Al11Mn10Si9 in P4, No. 75 | DFT-r2SCAN | calculated band gap 0.00 eV
TaHf2LuO8 in P1, No. 1 | r2SCANh | calculated band gap 5.06 eV
BeCO3 in P-6 | DFT-HSE06 | calculated band gap 6.49 eV
BiRaCs in P4/nmm, No. 129 | DFT-HSE06 | calculated band gap 0.75 eV
1T-Nb2CS2 in P-3m1 | DFT-HSE06 | calculated band gap 0.00 eV [experiment: Nb2CS2 (MXene): band gap 0 eV (a metal, no gap)]
Ga4Be5B6S20 in I-4, No. 82 | HSEsol | calculated band gap 3.07 eV
MgMnWBr7 in P2 | r2SCAN+U+rVV10 | calculated band gap 1.93 eV
AlMg3N3 in R3m, No. 160 | DFT-HSE06 | calculated band gap 3.20 eV